When Fe<sub>3</sub>Ni<sub>3</sub>AlSb (space group Amm2) ((001) biaxial strain, ε = +1.5%) is calculated with AM05, the net magnetic moment μ is 0.83 μB/atom. When Sr<sub>2</sub>LaNbO<sub>6</sub> (space group P4/mmm) is calculated with GGA-PBEsol (remark: doubtful: it includes the strain energy of another functional's geometry), the E<sub>f</sub> is -2.78 eV/atom.